DFT-r2SCAN gives WTi2VS8 (tungsten titanium vanadium sulfide) in Cmm2 a theoretical density of 4.321 g/cm3, an avg. NN distance rNN of 2.333 angstrom, a unit-cell parameter a of 8.195 angstrom, a cell length b of 8.274 angstrom, a c-axis lattice parameter of 6.654 angstrom and an average of the 3 shortest interatomic distances from the S site of 2.386 angstrom.